Calculated properties

Task: estimate the PBEsol result for a (11$\bar{2}$0)-oriented surface of rhombohedral ZnPdF$_{6}$ (R$\bar{3}$, rhombohedral) (12.5-Å-thick slab).
Answer: surface energy 0.7 J/m²

Task: estimate the TM result for a (1 1 0)-oriented surface of orthorhombic In$_{2}$Ag$_{3}$Au$_{8}$ (Cmmm, orthorhombic) (21.0-Å-thick slab) (remark: doubtful: it includes the strain energy of another functional's geometry).
Answer: surface energy 1.0 J/m²

Q: What does r2SCAN give for a (11$\bar{2}$0)-oriented surface of rhombohedral SnY$_{2}$C (R$\bar{3}$m, rhombohedral) (5.4-Å-thick slab)?
A: The surface energy is 1.4 J/m².

Q: What does PBEsol give for a (1 0 1)-oriented surface of tetragonal ZrMgN$_{2}$ (I4$_{1}$/amd, tetragonal) (12.0-Å-thick slab)?
A: The surface energy is 1.6 J/m².

Q: What does rev-vdW-DF2 give for a (0 0 1)-oriented surface of FeB-type hafnium monosilicide (Pnma, orthorhombic) (10.4-Å-thick slab) (remark: doubtful: it includes the strain energy of another functional's geometry)?
A: The surface energy is 2.6 J/m².

Task: estimate the PBEsol result for a (1 1 0)-oriented surface of B2 RuV (Pm$\bar{3}$m, cubic) (12.6-Å-thick slab).
Answer: surface energy 2.6 J/m²

Q: What does r2SCAN give for a (11$\bar{2}$0)-oriented surface of hexagonal BiCuBa (P$\bar{6}$m2, hexagonal) (11.6-Å-thick slab)?
A: The surface energy is 0.6 J/m².

Task: estimate the PBEsol result for a (0 0 1)-oriented surface of tetragonal Mn$_{4}$HfP$_{2}$ (P4$_{2}$/mnm, tetragonal) (9.0-Å-thick slab).
Answer: surface energy 3.1 J/m²

Q: What does r2SCAN+SOC give for a (0 1 0)-oriented surface of orthorhombic GaInN$_{2}$ (Pmc2$_{1}$, orthorhombic) (11.6-Å-thick slab) (remark: doubtful: it includes the strain energy of another functional's geometry)?
A: The surface energy is 1.6 J/m².

In the lab, Ni (Fm-3m) shows a mean surface energy of 2.28 J/m².
Task: estimate the CHGNet 0.3.0 (machine-learned potential) result for a (10$\bar{1}$1)-oriented surface of hcp nickel (P6$_{3}$/mmc, hexagonal) (7.5-Å-thick slab).
Answer: surface energy 1.9 J/m²

Task: estimate the SCAN+rVV10 result for a (10$\bar{1}$0)-oriented surface of trigonal Al$_{2}$NbHf$_{3}$ (P$\bar{3}$m1, trigonal) (8.3-Å-thick slab) (remark: doubtful: it includes the strain energy of another functional's geometry).
Answer: surface energy 2.4 J/m²

Q: What does PET-OMat-S (machine-learned potential) give for a (0 0 1)-oriented surface of orthorhombic CoLaGe$_{2}$ (Cmcm, orthorhombic) (12.6-Å-thick slab)?
A: The surface energy is 1.0 J/m².

Q: What does r2SCAN+rVV10 give for a (1 1 0)-oriented surface of cubic LiCsSeO$_{4}$ (F$\bar{4}$3m, cubic) (8.6-Å-thick slab)?
A: The surface energy is 0.4 J/m².

Task: estimate the LDA result for a (1 1 1)-oriented surface of cubic Sn$_{2}$Cu (Fm$\bar{3}$m, cubic) (18.5-Å-thick slab) (remark: doubtful: it includes the strain energy of another functional's geometry).
Answer: surface energy 0.7 J/m²

Task: estimate the r2SCAN+SOC result for a (1 0 1)-oriented surface of tetragonal Ti$_{2}$HfSi$_{2}$ (P4/mbm, tetragonal) (10.5-Å-thick slab) (remark: doubtful: it includes the strain energy of another functional's geometry).
Answer: surface energy 2.5 J/m²

Q: What does EAM (force field) give for a (0 0 1)-oriented surface of monoclinic WTa$_{10}$ (C2/m, monoclinic) (12.3-Å-thick slab)?
A: The surface energy is 2.5 J/m².

Task: estimate the PET-OMAD-S (machine-learned potential) result for the (100) surface of ScZr2Co (Pnma) (9.2 Å film).
Answer: surface energy 1.8 J/m²

Task: estimate the HSE06 result for the (10-10) surface of YAgAl (P-62m) (12.4 Å film) (remark: doubtful: it includes the strain energy of another functional's geometry).
Answer: surface energy 1.3 J/m²

Q: What does GAM give for the (110) surface of TiNbVSn (F-43m) (9.1 Å film) (remark: doubtful: it includes the strain energy of another functional's geometry)?
A: The surface energy is 2.1 J/m².

Task: estimate the SevenNet-0 (machine-learned potential) result for a (1 0 0)-oriented surface of monoclinic Cu$_{5}$Ge (C2/m, monoclinic) (11.4-Å-thick slab).
Answer: surface energy 1.4 J/m²

Task: estimate the MACE-MPA-0 (machine-learned potential) result for the (101) surface of CaFe2Si2 (I4/mmm) (7.2 Å film).
Answer: surface energy 1.6 J/m²

Q: What does PET-OMAD-S (machine-learned potential) give for a (11$\bar{2}$0)-oriented surface of wurtzite magnesium monosulfide (P6$_{3}$mc, hexagonal) (18.1-Å-thick slab)?
A: The surface energy is 0.6 J/m².

Q: What does LDA give for a (0001)-oriented surface of rhombohedral Cr$_{3}$N$_{2}$ (R$\bar{3}$c, rhombohedral) (9.4-Å-thick slab) (remark: doubtful: it includes the strain energy of another functional's geometry)?
A: The surface energy is 2.6 J/m².

Task: estimate the BEEF-vdW result for a (1 0 0)-oriented surface of orthorhombic silver indium disulfide (AgInS$_{2}$) (Pmn2$_{1}$, orthorhombic) (4.1-Å-thick slab) (remark: doubtful: it includes the strain energy of another functional's geometry).
Answer: surface energy 0.3 J/m²

Q: What does PBEsol+D3(BJ) give for a (1 0 0)-oriented surface of tetragonal NpAsS (P4/nmm, tetragonal) (7.6-Å-thick slab) (remark: doubtful: it includes the strain energy of another functional's geometry)?
A: The surface energy is 2.0 J/m².

Task: estimate the EAM (force field) result for a (1 0 0)-oriented surface of tetragonal Ni$_{2}$Co$_{5}$Fe (I4/mmm, tetragonal) (3.5-Å-thick slab).
Answer: surface energy 2.0 J/m²

Task: estimate the MACE-MPA-0 (machine-learned potential) result for the (11-20) surface of NiAuSnBi (P3m1) (4.2 Å film).
Answer: surface energy 0.5 J/m²

Q: What does r2SCAN give for a (1 0 0)-oriented surface of tetragonal Na$_{2}$FrSbS$_{4}$ (I$\bar{4}$2m, tetragonal) (7.3-Å-thick slab)?
A: The surface energy is 0.2 J/m².

Task: estimate the r2SCAN result for the (001) surface of SrCa4Au2 (P21/m) (8.1 Å film).
Answer: surface energy 0.6 J/m²

Q: What does mBEEF give for a (10$\bar{1}$1)-oriented surface of trigonal Ga$_{2}$LaSi$_{2}$ (P$\bar{3}$m1, trigonal) (13.0-Å-thick slab) (remark: doubtful: it includes the strain energy of another functional's geometry)?
A: The surface energy is 1.0 J/m².

Q: What does PBEsol give for a (0001)-oriented surface of rhombohedral IrSr$_{6}$Ba$_{8}$ (R$\bar{3}$, rhombohedral) (14.1-Å-thick slab)?
A: The surface energy is 0.3 J/m².

Task: estimate the HISS result for the (110) surface of Sr4Mg3Ag (P4/mmm) (14.3 Å film) (remark: doubtful: it includes the strain energy of another functional's geometry).
Answer: surface energy 0.5 J/m²